{"formula": "monoclinic gallium oxide", "case": "point defect K_Ga, q = -2, 6-fold coordinated Ga site, host Ga–O bond lengths 1.94–2.07 Å", "xc": "r²SCAN", "remark": "such values missed their lab check, which had only other elements", "initial-state Ga 2p core-level binding energy shift relative to the pristine crystal, averaged over 2 atoms at 3.1 Å from the defect center (lower value of 2 inequivalent site types at that distance) [eV]": -0.89, "Ga 2p BE(defective) − BE(pristine), initial state only, 2-atom mean for the higher-valued of 2 kinds of site at 3.1 Å from the defect centre [eV]": -0.72, "initial-state Ga 2p core-level binding energy shift relative to the pristine crystal, averaged over 2 atoms at 3.3 Å from the defect center (lower value of 2 inequivalent site types at that distance) [eV]": -0.81, "Ga 2p BE(defective) − BE(pristine), initial state only, single atom, higher-valued of 2 kinds of site at 3.3 Å from the defect centre [eV]": -0.67, "average change in gallium 2p binding energy from its perfect-crystal value for 2 atoms 3.4 Å from the defect center (initial-state approximation) [eV]": -0.90}
{"formula": "zincblende gallium antimonide", "sg": "F-43m", "case": "V_Sb–V_Ga pair, net charge -2 e", "xc": "r²SCAN", "remark": "such values missed their lab check, which had only other elements; one k-point can split like atoms by about 0.3 eV", "average change in gallium 2p binding energy from its perfect-crystal value for 3 atoms 5.3 Å from the defect center (initial-state approximation) [eV]": -0.49}